LaSiZn3 [P4mm] | PBEsol | lowest Γ-point phonon frequency excluding acoustic modes (imaginary reported as negative): 68.73 cm-1 | ρ_ph(300 K) in the ab plane: 27.17 uOhm cm | phonon resistivity ρ_ph parallel to c at T = 300 K: 23.94 uOhm cm | e-ph coupling constant: 0.409 | electronic mean free path ℓ at 300 K: 8.875 nm
AsGe2PRu4Sr2 [Amm2], +1% isotropic strain within the (100) plane | MACE-MPA-0 (machine-learned potential) | lowest Γ-point phonon frequency excluding acoustic modes (imaginary reported as negative): 84.77 cm-1
CuIn [P63/mmc], under uniaxial strain of +3% in the [1-100] direction, other dimensions fixed | HSE06 | lowest Γ-point phonon frequency excluding acoustic modes (imaginary reported as negative): 89.58 cm-1
V5Cr [P4/mmm] | HSE06 | lowest Γ-point phonon frequency excluding acoustic modes (imaginary reported as negative): -124.3 cm-1
SnGeSeTe [P21/m], +2% uniaxial strain along [010] | r2SCAN+rVV10 | lowest Γ-point phonon frequency excluding acoustic modes (imaginary reported as negative): 27.17 cm-1
Ni2SiO4 [Fd-3m], -1.6% biaxial strain in the (110) plane | r2SCAN | lowest Γ-point phonon frequency excluding acoustic modes (imaginary reported as negative): 166.3 cm-1
GeO3Si [R-3] | r2SCAN | lowest Γ-point phonon frequency excluding acoustic modes (imaginary reported as negative): 156.6 cm-1
R-Nb2O5 [C2/m], +3.6% shear strain between [010] and [001] | r2SCAN | lowest Γ-point phonon frequency excluding acoustic modes (imaginary reported as negative): 125.1 cm-1 | orientationally averaged electronic relative permittivity ε_r,∞: 4.716 | zero-frequency electronic refractive index (directional average): 2.171 [lab value: unstrained Nb2O5 (B, C2/c): refractive index 2.64 (at 632.8 nm)]